Calculated properties

Within the Bethe-Salpeter equation for an X-ray absorption spectrum (on r2SCAN's bands), (NO)(PF6) [P1] is found to have a BSE absorption cross-section at the first O K-edge peak of 9.93 Mb.